Computed values

Q: What does HSE06 give for a silicon vacancy close to the interface between a SiO2 overlayer and 4H-SiC(11-20) (3.8 Å into the 4H-SiC from interface 1, at a site bonded to 4 C) (remark: one site in one model; this method missed its lab check)?
A: The vertical level above valence band of 4H-SiC (charge -1 to -2) is 2.82 eV, the relaxation energy after the vertical transition (charge -1 to -2) is 0.42 eV, the vertical level above valence band of 4H-SiC (charge -2 to -1) is 2.02 eV, the relaxation energy after the vertical transition (charge -2 to -1) is 0.39 eV and the mass-weighted displacement ΔQ between the charge states (-1/-2) is 1.1 amu^½ Å.